Relaxed structures from a DFT study of Ga on Al's site near the interface of amorphous Al2O3 on amorphous InGaZn4O7

They can include metastable forms and reference structures, such as a clean host or a free molecule. Learned potentials proposed many of the starting structures, and made any amorphous part.

A periodic cell (Al51Ga12In11O155Zn44), relaxed in r2SCAN:
273
Lattice="11 0 0 0 11 0 0 0 25.5228" pbc="T T T"
Al 3.61 1.348 0.051
Zn 3.558 4.395 0.058
Zn 0.549 1.334 0.221
O 5.512 3.898 0.182
O 8.548 7.746 0.176
Al 10.673 4.577 0.362
Zn 2.236 6.967 0.383
Zn 5.074 8.629 0.385
Ga 6.63 0.493 0.527
Zn 10.502 7.891 0.47
O 6.992 9.724 0.589
In 7.548 5.808 0.673
O 3.192 8.838 0.792
Zn 8.609 2.296 1.435
O 5.997 7.193 1.436
O 2.982 5.601 1.451
O 3.946 1.863 1.711
O 10.416 1.551 1.846
O 6.863 1.361 2.132
O 7.753 3.975 2.076
O 0.863 7.594 2.107
In 7.738 8.445 2.128
O 10.844 4.468 2.153
In 5.692 3.191 2.286
Zn 4.453 6.514 2.396
Zn 1.347 5.694 2.596
O 8.682 6.592 2.569
Zn 2.354 8.892 2.638
Zn 10.723 10.886 2.809
O 9.536 9.358 2.96
O 1.671 10.675 3.04
Ga 3.046 0.947 3.065
Zn 0.329 2.771 3.178
O 4.864 4.873 3.336
Zn 10.479 7.681 3.547
In 8.942 4.813 3.648
O 3.789 7.906 3.631
O 6.947 9.578 3.662
O 2.158 2.43 3.814
O 4.402 10.977 3.829
Zn 6.309 0.616 3.86
O 5.48 2.507 4.396
O 1.949 5.458 4.458
Zn 5.257 8.954 4.452
Ga 8.645 10.012 4.608
O 10.2 3.36 4.719
In 3.424 3.838 4.685
O 10.283 0.16 4.8
Zn 5.735 5.751 4.844
O 0.922 8.369 4.859
O 9.954 6.296 5.046
Zn 2.604 7.296 5.088
Zn 1.012 10.313 5.25
O 7.562 5.014 5.283
O 7.669 0.436 5.36
O 6.353 7.384 5.578
Zn 4.311 0.537 5.703
In 0.379 4.818 5.762
O 8.924 8.634 5.799
Zn 9.442 1.576 5.916
Ga 8.128 6.859 5.922
O 4.65 4.66 6.109
O 2.457 0.249 6.177
In 6.458 3.24 6.185
O 5.063 9.762 6.216
In 10.752 7.942 6.616
O 1.85 3.582 6.662
O 3.274 7.725 6.84
Zn 6.653 10.796 6.918
O 5.414 1.461 7.048
Zn 1.542 1.653 7.025
O 8.215 2.472 7.142
Zn 5.371 8.155 7.256
O 0.59 6.161 7.438
O 0.785 9.516 7.435
Zn 2.853 9.605 7.397
O 10.727 1.491 7.59
O 8.756 6.891 7.739
Zn 4.695 5.117 7.991
O 6.263 4.037 8.217
Zn 2.365 6.792 8.23
O 6.772 9.605 8.43
Zn 9.722 2.873 8.539
Ga 1.995 3.836 8.525
O 5.61 6.757 8.544
Zn 4.254 1.184 8.58
Zn 0.069 10.847 8.632
Zn 7.01 2.342 8.784
O 2.582 2.118 8.891
Zn 7.313 5.623 8.857
O 3.868 10.299 8.922
Zn 10.258 5.724 8.95
O 3.13 5.126 9.137
In 8.366 8.505 9.171
O 8.807 4.473 9.341
O 0.413 4.007 9.414
O 9.538 10.144 9.686
O 5.708 1.39 9.935
O 2.362 7.735 9.852
O 8.578 2.043 10.066
Zn 5.711 10.226 10.073
O 10.433 7.156 10.247
O 1.181 10.972 10.25
O 7.539 7.07 10.431
Zn 5.534 7.277 10.402
In 2.858 9.61 10.686
Ga 8.577 0.374 10.816
In 2.156 1.7 10.98
Ga 8.436 3.68 11.101
Ga 1.079 7.268 11.052
Zn 3.473 5.112 11.226
O 4.777 8.841 11.248
O 6.614 3.908 11.338
O 7.201 10.344 11.335
Ga 5.422 2.478 11.382
Zn 0.419 4.399 11.373
Zn 10.802 9.993 11.406
O 3.719 3.189 11.515
Zn 8.987 6.948 11.745
O 3.495 0.314 11.811
O 9.616 4.94 11.837
O 4.947 6.139 11.946
O 1.705 5.773 12.038
O 1.201 8.815 12.041
O 9.787 0.426 12.186
O 0.732 2.664 12.16
O 9.409 8.651 12.649
Zn 6.481 5.306 12.765
O 8.458 2.641 12.873
Zn 4.747 7.843 12.982
Zn 7.75 9.583 13.021
O 5.644 1.624 13.118
Ga 10.189 1.987 13.133
Al 4.131 0.531 13.412
O 8.011 6.234 13.607
Zn 0.022 8.588 13.688
Zn 9.672 5.276 13.79
O 3.013 7.526 13.861
Zn 4.311 3.265 14.038
Al 2.002 6.069 14.013
Ga 7.116 2.423 14.105
Zn 1.578 2.682 14.142
O 6.352 8.325 14.102
O 2.722 4.424 14.213
O 0.216 6.67 14.214
O 3.2 1.659 14.286
O 6.189 4.074 14.321
O 4.237 9.98 14.327
O 0.21 1.24 14.415
O 10.521 3.718 14.39
O 7.216 10.642 14.6
O 1.25 9.62 14.837
Al 2.869 8.91 14.93
Al 7.583 7.314 14.968
Al 5.796 9.761 15.252
Al 0.376 10.993 15.557
O 7.799 1.893 15.758
O 9.06 7.815 15.846
Al 8.136 0.185 15.972
Al 5.895 4.777 16.043
O 4.343 5.689 15.995
O 1.812 5.999 15.97
Al 0.177 6.711 16.043
O 9.718 10.416 15.952
O 4.587 3.245 16.133
Al 10.753 3.764 16.111
Al 2.958 4.431 16.13
O 6.816 6.378 16.224
O 1.489 3.247 16.252
O 5.323 0.159 16.551
O 10.102 5.411 16.582
O 3.204 8.388 16.57
O 6.383 8.906 16.699
O 7.394 4.159 16.972
Al 9.741 8.964 16.974
O 0.899 0.525 17.072
Al 4.831 1.788 17.088
O 0.343 8.189 17.065
O 9.846 2.854 17.248
Al 3.52 6.481 17.399
Al 1.611 1.992 17.53
Al 7.949 2.536 17.522
Al 8.542 5.377 17.533
O 7.737 0.027 17.722
Al 6.418 7.458 17.791
Al 1.947 8.636 17.81
O 3.285 1.544 17.935
O 3.064 4.717 17.92
Al 6.079 10.251 17.977
O 6.152 2.343 18.192
O 5.03 6.54 18.428
O 7.78 6.607 18.566
O 2.435 7.186 18.622
O 9.486 9.443 18.674
O 2.288 10.024 18.794
O 1.084 2.932 18.927
O 8.751 1.923 19.107
Al 10.184 3.076 19.108
O 9.169 4.585 19.088
O 5.963 8.819 19.073
Al 8.92 0.158 19.242
Al 3.348 0.353 19.248
O 5.105 0.146 19.328
Al 2.497 4.171 19.472
Al 5.734 3.091 19.717
O 3.934 3.105 20.104
O 6.451 4.686 20.057
O 1.136 5.287 20.067
Al 5.189 5.927 20.079
O 0.709 8.347 20.127
Al 9.98 8.493 20.065
Al 8.173 5.616 20.154
O 10.619 0.318 20.268
Al 2.04 6.941 20.333
Ga 1.149 10.144 20.404
O 9.311 6.991 20.478
O 3.567 5.581 20.64
Al 5.029 8.642 20.572
O 7.748 10.803 20.564
O 2.477 0.456 20.797
Al 6.1 0.345 20.875
O 10.512 3.055 20.952
O 3.301 8.327 20.984
O 5.896 2.07 21.153
O 5.85 7.156 21.19
Al 0.568 4.374 21.434
O 9.527 9.193 21.648
Al 10.72 1.463 21.693
O 5.285 9.983 21.666
Al 4.245 2.631 21.851
O 8.365 5.537 22.036
O 2.184 3.766 22.056
O 1.823 6.631 22.148
Al 9.019 7.287 22.203
Al 8.405 10.486 22.234
O 0.933 10.087 22.435
O 9.218 1.138 22.545
Al 3.279 5.334 22.517
Al 2.34 0.327 22.597
O 3.954 1.153 22.793
O 4.707 4.083 22.821
Al 2.965 8.067 22.757
O 1.057 1.634 22.939
O 6.825 0.318 23.002
O 10.784 4.81 22.982
O 7.624 7.94 23.008
Al 5.966 7.217 23.086
O 4.203 6.827 23.168
O 10.424 7.488 23.291
O 7.539 3.376 23.413
Al 8.948 4.573 23.354
Al 10.601 9.304 23.412
Al 5.059 10.561 23.396
O 3.255 9.841 23.496
Al 7.879 1.657 23.569
Al 0.811 6.355 23.674
Al 1.637 3.271 23.788
O 8.951 9.946 23.907
Al 6.028 4.218 24.009
O 2.273 5.093 24.105
O 5.747 8.863 24.104
O 6.527 5.88 24.214
O 1.928 7.863 24.235
Al 7.686 8.884 24.564
O 3.015 2.741 24.773
Al 2.106 9.566 25.019
O 5.038 0.407 25.097
O 0.389 3.159 25.125
O 9.065 4.727 25.138
O 0.281 9.523 25.127
O 8.003 1.469 25.294
O 0.334 6.144 25.444
O 2.163 0.321 25.5

A periodic cell (Al51Ga12In11O155Zn44), relaxed in HSE06:
273
Lattice="11 0 0 0 11 0 0 0 25.5228" pbc="T T T"
Al 3.613 1.346 0.021
Zn 3.566 4.394 0.038
Zn 0.555 1.35 0.183
O 5.515 3.891 0.164
O 8.555 7.759 0.163
Al 10.686 4.591 0.331
Zn 2.236 6.977 0.354
Zn 10.511 7.9 0.442
Zn 5.082 8.633 0.358
Ga 6.634 0.495 0.5
O 6.998 9.728 0.564
In 7.568 5.825 0.659
O 3.192 8.843 0.759
Zn 8.615 2.292 1.411
O 2.994 5.618 1.42
O 6.005 7.204 1.411
O 3.954 1.854 1.682
O 10.433 1.556 1.822
O 6.864 1.36 2.103
O 7.771 3.977 2.058
O 10.868 4.481 2.114
O 0.867 7.599 2.099
In 7.743 8.451 2.101
In 5.718 3.196 2.259
Zn 4.46 6.525 2.376
O 8.648 6.584 2.542
Zn 1.365 5.701 2.571
Zn 2.366 8.902 2.603
Zn 10.719 10.895 2.789
O 9.536 9.358 2.938
Ga 3.056 0.962 3.045
O 1.68 10.686 3.033
Zn 0.334 2.795 3.154
O 4.873 4.877 3.303
Zn 10.492 7.7 3.544
In 8.939 4.825 3.633
O 3.793 7.917 3.617
O 6.956 9.58 3.627
O 4.4 0.017 3.844
O 2.181 2.451 3.791
Zn 6.305 0.644 3.855
O 5.539 2.546 4.359
O 1.963 5.463 4.445
Zn 5.289 8.939 4.438
In 3.444 3.857 4.633
Ga 8.637 10.005 4.583
O 10.211 3.398 4.685
O 10.27 0.157 4.778
Zn 5.758 5.714 4.832
O 0.921 8.379 4.87
O 9.963 6.302 5.016
Zn 2.608 7.316 5.077
Zn 1.009 10.323 5.199
O 7.582 5.016 5.279
O 7.669 0.419 5.351
O 6.344 7.366 5.559
Zn 4.255 0.467 5.731
In 0.389 4.831 5.736
O 8.924 8.621 5.763
Zn 9.417 1.538 5.935
Ga 8.12 6.86 5.903
O 4.641 4.639 6.086
O 2.402 0.223 6.21
In 6.444 3.218 6.184
O 5.091 9.741 6.196
In 10.735 7.935 6.599
O 1.804 3.585 6.679
O 3.243 7.731 6.851
Zn 6.632 10.806 6.912
O 5.369 1.457 7.022
Zn 1.517 1.663 7.04
O 8.185 2.453 7.145
Zn 5.319 8.132 7.232
O 0.56 6.16 7.42
O 0.731 9.468 7.492
Zn 2.758 9.587 7.458
O 10.699 1.47 7.601
O 8.738 6.916 7.724
Zn 4.688 5.12 7.974
O 6.258 4.046 8.191
Zn 2.325 6.789 8.242
Ga 1.973 3.837 8.534
O 5.606 6.761 8.539
O 6.769 9.657 8.455
Zn 4.238 1.183 8.583
Zn 9.703 2.861 8.551
Zn 0.038 10.832 8.655
Zn 6.996 2.371 8.807
Zn 7.314 5.632 8.837
O 2.56 2.122 8.902
O 3.835 10.301 8.925
Zn 10.255 5.723 8.966
O 3.12 5.124 9.117
In 8.329 8.519 9.137
O 8.793 4.472 9.347
O 0.401 4.013 9.431
O 9.507 10.126 9.708
O 5.687 1.408 9.937
O 2.365 7.74 9.863
O 8.564 2.046 10.083
Zn 5.709 10.247 10.1
O 10.463 7.123 10.282
O 1.176 10.966 10.261
O 7.547 7.098 10.416
Zn 5.537 7.28 10.402
In 2.854 9.614 10.695
Ga 8.572 0.376 10.832
In 2.148 1.691 10.986
Ga 8.429 3.68 11.114
Ga 1.102 7.263 11.076
Zn 3.479 5.105 11.239
O 4.77 8.846 11.243
Ga 5.408 2.471 11.4
O 6.611 3.892 11.364
Zn 0.411 4.4 11.396
Zn 10.79 9.97 11.408
O 7.18 10.397 11.383
O 3.708 3.181 11.502
Zn 8.992 6.962 11.736
O 3.485 0.315 11.824
O 9.602 4.932 11.853
O 4.955 6.144 11.948
O 1.715 5.768 12.058
O 1.207 8.815 12.051
O 9.801 0.43 12.177
O 0.734 2.656 12.165
O 9.417 8.656 12.662
Zn 6.478 5.299 12.786
O 8.467 2.634 12.898
Zn 4.744 7.854 12.982
Zn 7.757 9.591 13.036
O 5.631 1.634 13.14
Ga 10.195 1.975 13.134
Al 4.119 0.535 13.424
O 8.006 6.243 13.62
Zn 0.035 8.585 13.703
Zn 9.671 5.286 13.805
O 3.016 7.534 13.88
Al 2.016 6.071 14.038
Ga 7.12 2.419 14.121
Zn 4.314 3.251 14.085
O 6.351 8.336 14.109
Zn 1.57 2.693 14.157
O 2.732 4.429 14.236
O 0.234 6.674 14.24
O 3.188 1.66 14.293
O 6.192 4.067 14.343
O 4.235 9.989 14.344
O 0.197 1.251 14.437
O 10.544 3.739 14.404
O 7.221 10.647 14.62
Al 2.868 8.918 14.945
O 1.254 9.635 14.856
Al 7.573 7.322 14.98
Al 5.799 9.768 15.26
Al 0.378 0.006 15.576
O 7.801 1.891 15.777
O 9.042 7.829 15.86
Al 8.134 0.184 15.993
O 4.348 5.682 16.009
O 1.829 6.002 15.993
O 9.722 10.424 15.97
Al 10.767 3.78 16.121
Al 2.967 4.431 16.149
Al 5.9 4.779 16.056
Al 0.2 6.71 16.062
O 4.594 3.243 16.158
O 6.806 6.383 16.228
O 1.498 3.257 16.27
O 5.332 0.164 16.563
O 10.111 5.425 16.596
O 3.199 8.389 16.58
O 6.37 8.905 16.704
O 7.402 4.169 16.975
Al 9.741 8.967 16.977
O 0.902 0.546 17.084
Al 4.845 1.786 17.113
O 0.342 8.191 17.07
O 9.852 2.882 17.255
Al 3.517 6.482 17.402
Al 1.621 2.005 17.544
Al 7.96 2.551 17.526
Al 8.554 5.375 17.544
O 7.74 0.009 17.735
Al 6.417 7.457 17.79
Al 1.944 8.634 17.817
O 3.292 1.544 17.946
O 3.073 4.72 17.933
Al 6.085 10.246 17.981
O 6.167 2.352 18.204
O 5.026 6.552 18.433
O 7.778 6.603 18.564
O 2.431 7.184 18.621
O 9.498 9.446 18.676
O 2.288 10.024 18.792
O 1.091 2.942 18.937
O 8.768 1.918 19.09
Al 10.19 3.081 19.107
O 9.167 4.586 19.098
O 5.974 8.819 19.075
Al 8.926 0.156 19.239
Al 3.355 0.344 19.246
O 5.111 0.145 19.324
Al 2.508 4.179 19.485
Al 5.739 3.099 19.722
O 3.945 3.113 20.108
O 6.45 4.693 20.057
O 1.142 5.292 20.065
Al 5.19 5.933 20.076
O 0.716 8.354 20.124
Al 9.989 8.496 20.062
Al 8.169 5.624 20.152
O 10.623 0.32 20.265
Al 2.047 6.942 20.329
Ga 1.149 10.153 20.398
O 9.306 7.001 20.47
O 3.571 5.581 20.636
Al 5.041 8.641 20.566
O 7.756 10.809 20.56
O 2.482 0.453 20.789
Al 6.109 0.347 20.87
O 10.515 3.056 20.948
O 3.316 8.322 20.972
O 5.901 2.071 21.15
O 5.856 7.156 21.186
Al 0.572 4.375 21.423
O 9.533 9.197 21.641
Al 10.727 1.464 21.684
O 5.291 9.987 21.653
Al 4.255 2.633 21.847
O 2.187 3.772 22.041
O 8.37 5.545 22.026
O 1.835 6.633 22.134
Al 9.023 7.293 22.193
Al 8.415 10.494 22.223
O 0.933 10.104 22.424
O 9.226 1.142 22.536
Al 3.282 5.335 22.506
Al 2.344 0.333 22.584
Al 2.981 8.064 22.739
O 3.956 1.156 22.783
O 4.711 4.082 22.818
O 1.064 1.643 22.921
O 6.832 0.323 22.982
O 10.786 4.821 22.963
O 7.63 7.938 23.001
Al 5.975 7.216 23.076
O 4.213 6.824 23.158
Al 8.954 4.585 23.342
O 10.431 7.493 23.269
O 7.55 3.384 23.403
Al 10.606 9.306 23.39
Al 5.062 10.561 23.378
Al 7.882 1.663 23.548
O 3.261 9.842 23.471
Al 0.818 6.361 23.648
Al 1.643 3.28 23.767
O 8.956 9.948 23.89
Al 6.038 4.222 24
O 2.277 5.097 24.086
O 5.754 8.866 24.079
O 6.536 5.882 24.21
O 1.933 7.871 24.204
Al 7.692 8.889 24.546
O 3.006 2.742 24.763
Al 2.108 9.57 24.983
O 5.043 0.406 25.075
O 0.387 3.172 25.09
O 9.074 4.746 25.121
O 0.288 9.523 25.1
O 8.002 1.472 25.269
O 0.344 6.158 25.418
O 2.165 0.323 25.465

A periodic cell (Al51Ga12In11O155Zn44, charge -1, net moment 1 μB), relaxed in HSE06:
273
Lattice="11 0 0 0 11 0 0 0 25.5228" pbc="T T T"
Al 3.608 1.344 0.01
Zn 3.557 4.391 0.045
Zn 0.551 1.353 0.191
O 5.501 3.882 0.153
O 8.55 7.755 0.158
Al 10.677 4.585 0.33
Zn 2.207 6.989 0.383
Zn 5.075 8.627 0.365
Ga 6.623 0.488 0.505
Zn 10.498 7.892 0.464
O 6.993 9.721 0.564
In 7.558 5.812 0.671
O 3.185 8.854 0.757
Zn 8.601 2.284 1.418
O 2.988 5.617 1.417
O 5.992 7.201 1.407
O 3.946 1.845 1.669
O 10.42 1.544 1.806
O 7.749 3.969 2.045
O 6.853 1.355 2.1
O 10.865 4.468 2.108
O 0.873 7.59 2.091
In 7.738 8.44 2.111
In 5.702 3.193 2.273
Zn 4.456 6.514 2.387
O 8.625 6.561 2.52
Zn 1.364 5.677 2.587
Zn 2.374 8.898 2.613
Zn 10.708 10.887 2.778
O 9.541 9.335 2.941
Ga 3.058 0.964 3.046
O 1.68 10.682 3.019
Zn 0.323 2.781 3.159
O 4.857 4.867 3.315
In 8.924 4.811 3.631
Zn 10.513 7.695 3.555
O 3.797 7.917 3.619
O 6.967 9.584 3.631
O 4.404 0.01 3.834
O 2.171 2.441 3.788
Zn 6.317 0.645 3.861
O 5.542 2.531 4.368
Zn 5.291 8.95 4.437
O 1.95 5.467 4.459
Ga 8.652 10.006 4.596
O 10.188 3.373 4.689
In 3.42 3.854 4.675
O 10.282 0.155 4.766
Zn 5.758 5.719 4.832
O 0.941 8.396 4.866
O 9.949 6.319 5.002
Zn 2.615 7.305 5.085
Zn 1.046 10.349 5.144
O 7.684 0.427 5.35
O 7.579 5.012 5.281
O 6.357 7.375 5.548
Zn 4.273 0.492 5.72
In 0.368 4.825 5.751
O 8.931 8.643 5.807
Zn 9.433 1.576 5.902
Ga 8.136 6.863 5.898
O 4.657 4.648 6.097
O 2.417 0.226 6.199
In 6.455 3.229 6.185
O 5.098 9.754 6.198
In 10.764 7.964 6.598
O 1.838 3.587 6.673
O 3.261 7.731 6.854
Zn 6.647 10.816 6.91
O 5.384 1.466 7.03
Zn 1.522 1.669 7.02
O 8.192 2.452 7.15
Zn 5.322 8.126 7.212
O 0.569 6.181 7.426
Zn 2.783 9.599 7.442
O 0.77 9.456 7.541
O 10.711 1.473 7.595
O 8.72 6.89 7.73
Zn 4.698 5.128 7.979
O 6.266 4.048 8.209
Zn 2.33 6.803 8.248
Zn 9.705 2.87 8.531
Ga 1.988 3.841 8.529
O 5.614 6.773 8.54
O 6.783 9.685 8.466
Zn 4.243 1.188 8.577
Zn 0.046 10.841 8.651
Zn 7.001 2.36 8.798
Zn 7.327 5.636 8.821
O 2.575 2.131 8.921
Zn 10.268 5.727 8.95
O 3.848 10.307 8.928
O 3.132 5.125 9.134
In 8.336 8.518 9.103
O 0.418 4.017 9.435
O 8.806 4.477 9.356
O 9.515 10.121 9.715
O 5.689 1.414 9.942
O 2.403 7.723 9.892
O 8.575 2.046 10.085
Zn 5.719 10.255 10.099
O 10.485 7.111 10.291
O 1.182 10.971 10.269
O 7.556 7.117 10.418
Zn 5.548 7.293 10.398
In 2.861 9.62 10.686
Ga 8.577 0.374 10.826
In 2.155 1.699 10.987
Ga 8.44 3.684 11.104
Ga 1.119 7.258 11.084
Zn 3.489 5.113 11.219
O 4.778 8.857 11.251
Ga 5.42 2.474 11.403
O 6.625 3.889 11.379
Zn 0.416 4.404 11.389
Zn 10.796 9.966 11.393
O 7.174 10.426 11.403
O 3.725 3.192 11.554
Zn 9.005 6.966 11.718
O 3.484 0.319 11.832
O 9.609 4.934 11.86
O 4.963 6.149 11.947
O 1.724 5.766 12.078
O 1.209 8.815 12.056
O 9.803 0.418 12.182
O 0.737 2.658 12.173
O 9.414 8.647 12.675
Zn 6.487 5.306 12.78
O 8.476 2.636 12.908
Zn 4.743 7.855 12.975
Zn 7.76 9.592 13.031
Ga 10.198 1.966 13.124
O 5.633 1.634 13.15
Al 4.118 0.542 13.428
O 8.007 6.24 13.631
Zn 0.038 8.588 13.7
Zn 9.675 5.291 13.802
O 3.02 7.537 13.886
Zn 4.306 3.26 14.046
Al 2.02 6.073 14.033
Ga 7.122 2.425 14.119
O 6.346 8.333 14.113
Zn 1.565 2.7 14.155
O 2.73 4.432 14.249
O 3.184 1.664 14.299
O 6.19 4.069 14.339
O 0.242 6.681 14.255
O 4.234 9.995 14.348
O 0.187 1.263 14.449
O 10.56 3.757 14.411
O 7.223 10.638 14.626
Al 2.868 8.925 14.944
O 1.254 9.643 14.856
Al 7.571 7.322 14.98
Al 5.797 9.764 15.257
Al 0.377 0.011 15.577
O 7.797 1.89 15.78
O 9.027 7.836 15.872
Al 8.133 0.184 15.994
Al 5.899 4.776 16.048
O 4.351 5.682 16.012
O 1.843 6.009 16.01
O 9.723 10.429 15.974
Al 10.771 3.787 16.125
Al 2.977 4.422 16.15
Al 0.213 6.709 16.071
O 4.592 3.242 16.151
O 6.809 6.38 16.234
O 1.499 3.259 16.278
O 5.33 0.166 16.565
O 10.115 5.433 16.607
O 3.196 8.398 16.58
O 6.35 8.902 16.707
O 7.402 4.169 16.969
Al 9.739 8.97 16.977
O 0.902 0.546 17.087
Al 4.841 1.788 17.106
O 0.341 8.197 17.07
O 9.851 2.887 17.253
Al 3.502 6.479 17.395
Al 1.62 2.006 17.547
Al 7.959 2.555 17.521
Al 8.545 5.384 17.538
O 7.736 0 17.734
Al 6.407 7.457 17.79
Al 1.944 8.64 17.816
O 3.292 1.544 17.947
O 3.076 4.713 17.938
Al 6.077 10.246 17.982
O 6.164 2.352 18.199
O 5.014 6.557 18.433
O 7.767 6.603 18.569
O 2.421 7.185 18.618
O 9.498 9.445 18.677
O 2.286 10.027 18.795
O 1.086 2.939 18.941
O 8.765 1.914 19.083
Al 10.185 3.082 19.105
O 9.156 4.585 19.093
O 5.973 8.82 19.078
Al 8.921 0.153 19.237
O 5.109 0.146 19.329
Al 3.353 0.347 19.251
Al 2.506 4.179 19.491
Al 5.733 3.093 19.719
O 3.94 3.103 20.108
O 6.441 4.689 20.05
O 1.132 5.294 20.06
Al 5.182 5.929 20.071
O 0.713 8.356 20.126
Al 9.986 8.494 20.063
Al 8.162 5.623 20.151
O 10.618 0.321 20.263
Al 2.04 6.942 20.327
Ga 1.144 10.154 20.403
O 9.307 6.997 20.466
O 3.563 5.574 20.63
Al 5.037 8.634 20.566
O 7.753 10.808 20.558
O 2.478 0.45 20.794
Al 6.107 0.343 20.882
O 10.504 3.058 20.943
O 3.313 8.314 20.97
O 5.9 2.07 21.148
O 5.852 7.149 21.182
Al 0.561 4.378 21.419
O 9.525 9.195 21.636
Al 10.72 1.466 21.682
O 5.286 9.979 21.653
Al 4.255 2.627 21.847
O 2.178 3.773 22.029
O 8.361 5.545 22.02
O 1.829 6.632 22.131
Al 9.019 7.291 22.191
Al 8.412 10.491 22.222
O 0.923 10.105 22.429
O 9.219 1.141 22.534
Al 3.275 5.329 22.504
Al 2.336 0.332 22.593
Al 2.977 8.056 22.741
O 3.953 1.15 22.779
O 4.706 4.079 22.809
O 1.059 1.647 22.909
O 6.825 0.321 22.968
O 10.774 4.824 22.954
O 7.625 7.938 22.997
O 4.209 6.816 23.15
Al 5.972 7.209 23.077
Al 8.942 4.585 23.341
O 10.43 7.492 23.261
O 7.541 3.38 23.394
Al 10.601 9.301 23.399
Al 5.055 10.547 23.379
Al 7.873 1.66 23.547
O 3.256 9.832 23.462
Al 0.815 6.358 23.652
Al 1.637 3.281 23.762
O 8.95 9.945 23.888
Al 6.029 4.218 24
O 2.268 5.09 24.076
O 5.746 8.858 24.079
O 6.533 5.876 24.201
O 1.934 7.861 24.206
Al 7.688 8.883 24.55
O 3.005 2.742 24.749
Al 2.102 9.565 24.981
O 5.036 0.397 25.066
O 0.382 3.172 25.078
O 9.067 4.741 25.114
O 0.283 9.509 25.103
O 7.986 1.465 25.264
O 2.156 0.326 25.422
O 0.332 6.153 25.412
